Computed values

Within PBE0-D3(BJ)//ωB97X-D3(BJ), the gas-phase dissociative electron attachment e⁻ + MePO3H2 → CH3P(O)OH + OH⁻ (parent molecule: methylphosphonic acid) (remark: not checked against measurements) is found to have an E<sub>th</sub> (thermochemical, 0 K) of 3.35 eV.

Within CCSD(T)//ωB97X-D3(BJ), the gas-phase dissociative ionization e⁻ + InMe3(NH3) → InMe3⁺ + NH3 + 2 e⁻ (remark: not checked against measurements) is found to have an E<sub>th</sub> (thermochemical, 0 K) of 8.73 eV.

the gas-phase dissociative ionization e⁻ + MnCp → Mn⁺ + Cp + 2 e⁻ was studied in CCSD(T)//ωB97X-D3(BJ) (remark: not checked against measurements), where its E<sub>th</sub> (thermochemical, 0 K) equals 9.94 eV.

Within ωB97M-V//ωB97X-D3(BJ), the gas-phase dissociative ionization e⁻ + SeI → Se + I⁺ + 2 e⁻ (remark: not checked against measurements) is found to have an E<sub>th</sub> (thermochemical, 0 K) of 12.19 eV.

Within r2SCAN-D4//ωB97X-D3(BJ), the gas-phase dissociative electron attachment e⁻ + Hf(NMe2)2(NEtMe) → Hf(NMe2)2 + NEtMe⁻ (remark: not checked against measurements) is found to have an E<sub>th</sub> (thermochemical, 0 K) of 3.39 eV.

Within B2GP-PLYP-D3(BJ)//ωB97X-D3(BJ), the gas-phase dissociative electron attachment e⁻ + MoCl3(OMe) → MoCl3 + OCH3⁻ (remark: not checked against measurements) is found to have an E<sub>th</sub> (thermochemical, 0 K) of 1.94 eV.

Within CCSD(T)//ωB97X-D3(BJ), the gas-phase dissociative ionization e⁻ + PbF2 → PbF + F⁺ + 2 e⁻ (remark: not checked against measurements) is found to have an E<sub>th</sub> (thermochemical, 0 K) of 21.80 eV.

Within B2GP-PLYP-D3(BJ)//ωB97X-D3(BJ), the gas-phase dissociative electron attachment e⁻ + GeO → Ge⁻ + O (remark: not checked against measurements) is found to have an E<sub>th</sub> (thermochemical, 0 K) of 5.63 eV.

Within ωB97M-V//ωB97X-D3(BJ), the gas-phase DEA reaction SiF<sub>2</sub>Br + e⁻ → SiFBr + F⁻ (remark: not checked against measurements) is found to have an E<sub>th</sub> (thermochemical, 0 K) of 1.09 eV.

the gas-phase dissociative ionization e⁻ + GeCl3(NiPr2) → GeCl3 + NiPr2⁺ (rearranged) + 2 e⁻ was studied in B2GP-PLYP-D3(BJ)//ωB97X-D3(BJ) (remark: not checked against measurements), where its E<sub>th</sub> (thermochemical, 0 K) equals 8.19 eV.

the gas-phase dissociative electron attachment e⁻ + SnCl3(OtBu) → SnCl3 + OtBu⁻ was studied in r2SCAN-D4//ωB97X-D3(BJ) (remark: not checked against measurements), where its E<sub>th</sub> (thermochemical, 0 K) equals 1.23 eV.

the gas-phase ion-pair formation e⁻ + SiBr(OMe) → SiBr⁺ + OCH3⁻ + e⁻ was studied in r2SCAN-D4//ωB97X-D3(BJ) (remark: not checked against measurements), where its E<sub>th</sub> (thermochemical, 0 K) equals 10.53 eV.